compound  symmetry  theory  result
HfAsI  Pmmn, No. 59  PBE0  Eg (PBE0) 1.11 eV
CsV3O6(SeO3)(TeO3)  P63, No. 173  DFT-r2SCAN  enthalpy of formation -2.0 eV per atom